Q: What does PBE give for VNbTaN$_3$ (P$\bar{6}$m2, hexagonal) (P$\bar{6}$m2-type order, 14% pairs of dissimilar atoms)?
A: The energy of formation is -1.1 eV/atom.

Q: What does SevenNet-0+D3(BJ) (machine-learned potential) give for InOH (Fddd)?
A: The energy of formation is -0.8 eV/atom.

Q: What does PBE give for WMoAl10 (P312) (remark: doubtful: it includes the strain energy of another functional's geometry)?
A: The energy of formation is -0.2 eV/atom.

Task: estimate the r2SCAN result for TiRuO4 (P21/c) (remark: doubtful: it includes the strain energy of another functional's geometry).
Answer: energy of formation -2.0 eV/atom

Q: What does AM05 give for Au2In3Al (Cmmm)?
A: The energy of formation is -0.2 eV/atom.

Q: What does MACE-MPA-0 (machine-learned potential) give for W$_7$Ta (Cmmm, orthorhombic)?
A: The energy of formation is 0.0 eV/atom.

Q: What does rSCAN give for NbLi$_2$O$_2$ (C2/m, monoclinic) (remark: doubtful: it includes the strain energy of another functional's geometry)?
A: The energy of formation is -1.9 eV/atom.

Task: estimate the LDA result for TiScN$_2$ (Pmmn, orthorhombic) (remark: doubtful: it includes the strain energy of another functional's geometry).
Answer: energy of formation -2.5 eV/atom

Task: estimate the PBEsol result for Bi$_4$PO$_4$Br (C2/m, monoclinic).
Answer: energy of formation -0.9 eV/atom

Task: estimate the r2SCAN+D3(BJ) result for BiS2 (Pa-3).
Answer: energy of formation -0.1 eV/atom

Task: estimate the SevenNet-0 (machine-learned potential) result for MnCdTe$_2$ (I$\bar{4}$2d, tetragonal).
Answer: energy of formation -0.3 eV/atom

Task: estimate the PBE+D3 result for Au$_2$SO$_4$ (Fddd, orthorhombic) (remark: doubtful: it includes the strain energy of another functional's geometry).
Answer: energy of formation -0.5 eV/atom